We ran r2SCAN on the (010) surface of Tb3Pd3Ga8 [Cmcm] (remark: on (010), nearest to Ga) and found that its r2SCAN E_act for H2_ads dissociation is 0.20 eV, its r2SCAN H2(g) dissociative chemisorption barrier is 0.03 eV, its r2SCAN final-state (FS) energy of H2 split into neighbouring adsorbates is -0.53 eV and its transition-state energy E_TS for dissociative adsorption of H2 (r²SCAN) is 0.03 eV.

When the (20-1) face of RbTi5O8 [C2/m, #12] is calculated with r2SCAN (remark: on (20−1), next to Ti), the r2SCAN E_act for H2_ads dissociation is 0.23 eV, the r2SCAN H2(g) dissociative chemisorption barrier is 0.03 eV, the r2SCAN final-state (FS) energy of H2 split into neighbouring adsorbates is -0.56 eV and the transition-state energy E_TS for dissociative adsorption of H2 (r²SCAN) is 0.03 eV.

We ran r2SCAN on the (01-18) surface of Lu2Mg2NiCuBi4 [R3m] (remark: on the second side of (01−18), next to Ni) and found that its r2SCAN E_act for H2_ads dissociation is 0.04 eV and its transition-state energy E_TS for dissociative adsorption of H2 (r²SCAN) is -0.58 eV.

We ran r2SCAN on the (01-18) face of Ni2Cu2Zn3Ge [R-3m, #166] (remark: on (01−18), next to Ni) and found that its r2SCAN E_act for H2_ads dissociation is 0.19 eV and its transition-state energy E_TS for dissociative adsorption of H2 (r²SCAN) is 0.03 eV.

When the (-121) surface of ScTi9N9 [P-1] is calculated with r2SCAN (remark: on (−121), next to Ti), the r2SCAN E_act for H2_ads dissociation is 0.37 eV, the r2SCAN H2(g) dissociative chemisorption barrier is 0.21 eV, the r2SCAN final-state (FS) energy of H2 split into neighbouring adsorbates is -0.74 eV and the transition-state energy E_TS for dissociative adsorption of H2 (r²SCAN) is 0.21 eV.

We ran r2SCAN on the (010) face of Ba2TaN3 [C2/c, #15] (remark: on (010), next to Ba and N) and found that its r2SCAN E_act for H2_ads dissociation is 0.05 eV, its transition-state energy E_TS for dissociative adsorption of H2 (r²SCAN) is -0.07 eV and its r2SCAN final-state (FS) energy of H2 split into neighbouring adsorbates is -0.58 eV.

When the (001) face of Mg18Ni8ZnGaSb8Te12 [Pm, #6] is calculated with r2SCAN (remark: on the second side of (001), next to Ni), the r2SCAN E_act for H2_ads dissociation is 0.01 eV and the transition-state energy E_TS for dissociative adsorption of H2 (r²SCAN) is -0.48 eV.

We ran r2SCAN on the (01-11) face of Y2BiO2 [P-3m1, #164] (remark: on (01−11), next to O and Y) and found that its r2SCAN E_act for H2_ads dissociation is 0.88 eV, its r2SCAN H2(g) dissociative chemisorption barrier is 0.78 eV, its r2SCAN final-state (FS) energy of H2 split into neighbouring adsorbates is 0.64 eV and its transition-state energy E_TS for dissociative adsorption of H2 (r²SCAN) is 0.78 eV.